DFT results

| compound | space group | system | functional | result |
|---|---|---|---|---|
| ordered In0.8Al0.2P0.8Sb0.2 | Cm, monoclinic | (010) surface, 6.3-Å-thick slab | PBE | surface energy 0.57 J/m² |
| Al2TaNbN4O2 | P1 | neutral Al vacancy (site 1 of 2), 30-atom cell, from the pure elements | PBE | defect formation energy 10.28 eV |